Calculated properties

[PBE0-D3(BJ) on r2SCAN+rVV10 geometries] hydrogenated amorphous SiC with 42 atomic percent hydrogen (simulated as Si40C44H60), reaction Si-H + CH3OH → Si-OCH3 + H2 of one molecule with one Si-H bond, at one Si–H bond of length 1.49 Å chosen for a low saddle-point energy, with nearest neighbours 1 H and 3 C for the attacked atom and 1 Si for the leaving atom (remark: not checked against measurements; the glass is a bond-switching model): E(pre-reaction complex) − E(empty glass) − E(free molecule) = -0.40 eV
[rev-vdW-DF2 on r2SCAN+rVV10 geometries] InGaZnO4 in non-crystalline form, reaction In-O + H2 → In-H + H-O of one molecule with one In-O bond, one 2.18 Å bond taken as typical, In (attacked, 5 O neighbours) and O (leaving, 1 Ga, 1 Zn and 1 In neighbours at 114° and 126° to the bond) (remark: not checked against measurements; a learned potential made the glass; the search is unsure in glasses with a metal): E(pre-reaction complex) − E(empty glass) − E(free molecule) = 1.30 eV